Simulation summary

Q: What does scalar-relativistic r²SCAN give for an isolated system of one neutral manganese atom and one neutral selenium atom (minimum-energy electronic state among those found)?
A: The HOMO energy at 2 Å is -5.26 eV.

Task: estimate the r²SCAN-D4//ωB97X-D3(BJ) result for the gas-phase ligand exchange via proton transfer NbCl₅ + (CH₃)₂NNH₂ → Nb(CH₃N(CH₃)NH)Cl₄ + HCl (remark: the same calculation in ωB97M-V missed its lab check on activation energies).
Answer: enthalpic barrier at 298 K from infinitely separated reactants along the singlet reaction path -24.0 kJ/mol

Q: What does r²SCAN+rVV10 give for a single tantalum atom on the (111) face of nickel (remark: this method missed its lab check on barriers)?
A: The activation energy for adatom hopping along the easiest direction is 0.134 eV.

Task: estimate the rev-vdW-DF2 result for the reaction TiCl4(g) + 7/3 Al(CH3)3(g) + 7/2 H2(g) → TiAl(s) + 4/3 AlCl3(g) + 7 CH4(g) (remark: this method missed its lab check, putting depositions too far uphill).
Answer: E_elec(products) − E_elec(reactants) -4.72 eV, free energy change of the reaction at 200 °C, 1 bar of each gas -4.39 eV, free energy change of the reaction at 300 °C, 1 bar of each gas -4.44 eV and free energy change of the reaction at 400 °C, 1 bar of each gas -4.46 eV

Task: estimate the RPBE//r²SCAN+rVV10 result for the reaction O-Hf(NEtMe)2(OH)* + H2O → O-Hf(NEtMe)(OH)2* + HNEtMe (co-reactant's ligand exchange; following O-H* + Hf(NEtMe)4 → O-Hf(NEtMe)3* + HNEtMe and then O-Hf(NEtMe)3* + H2O → O-Hf(NEtMe)2(OH)* + HNEtMe; the grafted Hf is bonded to one O and one OH of the surface) on OH-terminated α-cristobalite SiO₂(101), 4.9 single SiOH/nm² (surface cell area 1.63 nm²) (remark: r2SCAN+rVV10 missed its lab check on barriers; a lower path may exist).
Answer: activation barrier relative to the adsorbed state 0.74 eV, E_TS − E(separated reactants) 0.30 eV, reverse barrier from the adsorbed products 0.63 eV and ΔE‡_overall, largest rise from any state to a subsequent one, desorption step included 0.74 eV

Q: What does PBE0-D3(BJ)//ωB97X-D3(BJ) give for gaseous i-C3F7CN (name: heptafluoroisobutyronitrile) (remark: not checked against measurements)?
A: The EA (adiabatic, highly elongated anion geometry) is 1.34 eV and the vertical detachment energy of the anion (strongly elongated geometry) is 3.95 eV.

Q: What does r²SCAN give for an O atom (bonded to 2 Ga and 1 Zn; 2.71 Å from the defect) at interstitial H (charge +1; as a hydroxyl; nearest metals Zn at 2.3 Å, Zn at 2.6 Å, Zn at 2.6 Å, Zn at 2.7 Å and Ga at 2.8 Å) in amorphous InGaZnO4 (remark: not checked against measurements; a learned potential made the glass; without the cell's charged background, about 0.2 eV higher per unit of positive charge; with the core hole its sign may differ)?
A: The initial-state chemical shift of the O 1s binding energy from its mean in the defect-free film is 0.21 eV and the change in the atom's initial-state O 1s binding energy on introducing the defect is -0.16 eV.

Q: What does PBE0-D3(BJ)/SMD//B3LYP-D4 with no outer waters give for the aqueous conversion of [Pd(NH2OH)(OH)(H2O)2]⁺ (square planar, singlet, ligand bound by 1 amine N, protonated at O on N) to [Pd(NH2O)(H2O)2]⁺ (square planar, singlet, ligand bound by 1 O on N and 1 amine N) (balanced by liquid water; ligand, in any protonation state: hydroxylamine) (remark: not checked against measurements)?
A: The ΔG°(25 °C) is 0.7 kJ/mol.

Q: What does r²SCAN+rVV10 give for a free-standing (011) slab of polar orthorhombic (Pca21) HfO₂ with 8 cation layers (polarization along c, NH substituted for O on both surfaces, 3 per surface per 37 Å² cell) (remark: not checked against measurements; sensitive to the arrangement of H; the k-mesh can miss a band edge)?
A: The ionization potential of the positively poled surface is 3.88 eV, the ionization potential of the negatively polarized surface is 5.20 eV, the EA (positive polar face) is 0.92 eV, the electron affinity of the negative polar surface is 2.24 eV and the calculated band gap (counting any surface states) is 2.96 eV.

Task: estimate the optB88-vdW//r²SCAN+rVV10 result for the reaction N-H* + SiMe3(NMe2) → N-SiMe3* + HNMe2 (SiMe3(NMe2) = (dimethylamino)trimethylsilane) on Si(100)-(2×1), with one NH2 and one H on each dimer, and every NH2 on the same side of the row (1.18 nm² cell) (remark: r2SCAN+rVV10 missed its lab check on barriers).
Answer: activation energy from the adsorbed state 1.25 eV and energy of the transition state with respect to the separated reactants 0.57 eV

Q: What does PBE0-D3(BJ)//ωB97X-D3(BJ) give for the gas-phase ligand exchange WCl6 + SiH2Cl2 → WHCl5 + SiHCl3 (remark: not checked against measurements)?
A: The ΔH_r(T = 298 K) is -10.1 kJ/mol.

Q: What does PBEsol give for ThCr2Si2-type Ir₂YSi₂ (remark: not checked against measurements)?
A: The squared Drude plasma frequency (ħω_p)² along a is 14.8 eV² and the squared Drude plasma frequency (ħω_p)² along c is 29.9 eV².